tetragonal ZrH2 (101) grown on monoclinic As2Se3 (010), coincidence cell 2 by r²SCAN+rVV10 (remark: this method failed a lab check: work of separation) => work of separation 1.02 J/m²
P6/mmm YGa2(0001) on P63/mcm Ti5Si3(0001) by r²SCAN+rVV10 => work of separation 3.21 J/m², shortest distance across 2.57 Å, contact potential 1.14 eV